Simulation summary

At the HSE06 level, SmP3O9 (space group C2221) (remark: 4f levels left out) shows a computed band gap of 7.53 eV.